{"formula": "La3AuO6", "sg": "P2/m", "xc": "r2SCAN meta-GGA", "Voigt–Reuss–Hill shear modulus [GPa]": 39.93, "polycrystalline Young's modulus (Hill) [GPa]": 108.1, "VRH Poisson's ratio": 0.354, "polycrystalline longitudinal sound velocity [km s⁻¹]": 4.819, "polycrystalline shear wave velocity [km s⁻¹]": 2.292}
{"formula": "MnCoFe2Ni2", "sg": "P2/m", "xc": "PET-OMat-S (machine-learned potential)", "Voigt–Reuss–Hill shear modulus [GPa]": 86.80, "polycrystalline Young's modulus (Hill) [GPa]": 192.6, "VRH Poisson's ratio": 0.109, "polycrystalline longitudinal sound velocity [km s⁻¹]": 4.781, "polycrystalline shear wave velocity [km s⁻¹]": 3.166, "elastic-constant Debye temperature T_D [K]": 464.3}
{"formula": "Nb8Cd", "sg": "I4/mmm", "xc": "SevenNet-0 (machine-learned potential)", "Voigt–Reuss–Hill shear modulus [GPa]": 9.09, "polycrystalline Young's modulus (Hill) [GPa]": 26.73, "second-order elastic constant C11 [GPa]": 165.1, "second-order elastic constant C12 [GPa]": 142.1, "second-order elastic constant C13 [GPa]": 137.9, "second-order elastic constant C33 [GPa]": 174.0}
{"formula": "AgHg2AlS4", "sg": "I-42m", "xc": "PET-OMat-S (machine-learned potential)", "Voigt–Reuss–Hill shear modulus [GPa]": 18.36, "polycrystalline Young's modulus (Hill) [GPa]": 49.60, "second-order elastic constant C11 [GPa]": 71.19, "second-order elastic constant C12 [GPa]": 48.79, "second-order elastic constant C13 [GPa]": 48.05, "second-order elastic constant C33 [GPa]": 67.40}
{"formula": "Zn2In2S2Se3", "sg": "P-3m1", "xc": "PET-MAD-S 1.6+D3(BJ) (machine-learned potential)", "Voigt–Reuss–Hill shear modulus [GPa]": 15.88, "polycrystalline Young's modulus (Hill) [GPa]": 42.24, "second-order elastic constant C11 [GPa]": 88.49, "second-order elastic constant C12 [GPa]": 43.84, "second-order elastic constant C13 [GPa]": 16.92, "second-order elastic constant C33 [GPa]": 58.00}
{"formula": "ScSiSe3", "sg": "R-3", "xc": "PET-MAD-S 1.6+D3(BJ) (machine-learned potential)", "Voigt–Reuss–Hill shear modulus [GPa]": 20.76, "polycrystalline Young's modulus (Hill) [GPa]": 51.32, "second-order elastic constant C11 [GPa]": 106.5, "second-order elastic constant C12 [GPa]": 23.31, "second-order elastic constant C13 [GPa]": 10.56, "second-order elastic constant C33 [GPa]": 34.95}
{"formula": "CsBe2I5", "sg": "C2", "xc": "DFT (PBEsol)", "Voigt–Reuss–Hill shear modulus [GPa]": 6.16, "polycrystalline Young's modulus (Hill) [GPa]": 15.31, "VRH Poisson's ratio": 0.243, "polycrystalline longitudinal sound velocity [km s⁻¹]": 2.018, "polycrystalline shear wave velocity [km s⁻¹]": 1.175}
{"formula": "CoNi5Ge3", "sg": "Amm2", "xc": "MACE-MPA-0 (machine-learned potential)", "Voigt–Reuss–Hill shear modulus [GPa]": 64.56, "polycrystalline Young's modulus (Hill) [GPa]": 172.7, "VRH Poisson's ratio": 0.337, "polycrystalline longitudinal sound velocity [km s⁻¹]": 5.445, "polycrystalline shear wave velocity [km s⁻¹]": 2.699, "elastic-constant Debye temperature T_D [K]": 395.3}
{"formula": "Co2FeNi6", "sg": "C2/m", "xc": "EAM (force field)", "Voigt–Reuss–Hill shear modulus [GPa]": 73.63, "polycrystalline Young's modulus (Hill) [GPa]": 193.3, "VRH Poisson's ratio": 0.313, "polycrystalline longitudinal sound velocity [km s⁻¹]": 5.541, "polycrystalline shear wave velocity [km s⁻¹]": 2.892, "elastic-constant Debye temperature T_D [K]": 432.9}
{"formula": "BiInSe2", "sg": "R-3m", "xc": "DFT (PBEsol)", "Voigt–Reuss–Hill shear modulus [GPa]": 22.52, "polycrystalline Young's modulus (Hill) [GPa]": 57.42, "second-order elastic constant C11 [GPa]": 77.65, "second-order elastic constant C12 [GPa]": 24.08, "second-order elastic constant C13 [GPa]": 33.56, "second-order elastic constant C33 [GPa]": 49.61}
{"formula": "Fr3RbCu4", "sg": "Pmmm", "case": "at the lattice parameters of Fr3RbAu4", "xc": "DFT (PBEsol)", "Voigt–Reuss–Hill shear modulus [GPa]": 6.74, "polycrystalline Young's modulus (Hill) [GPa]": 16.62, "VRH Poisson's ratio": 0.232, "polycrystalline longitudinal sound velocity [km s⁻¹]": 1.831, "polycrystalline shear wave velocity [km s⁻¹]": 1.081, "elastic-constant Debye temperature T_D [K]": 107.7}
{"formula": "Hf4Pt3Ag", "sg": "Pm", "xc": "SevenNet-0 (machine-learned potential)", "Voigt–Reuss–Hill shear modulus [GPa]": 24.21, "polycrystalline Young's modulus (Hill) [GPa]": 68.35, "VRH Poisson's ratio": 0.412, "polycrystalline longitudinal sound velocity [km s⁻¹]": 3.265, "polycrystalline shear wave velocity [km s⁻¹]": 1.264, "elastic-constant Debye temperature T_D [K]": 159.1}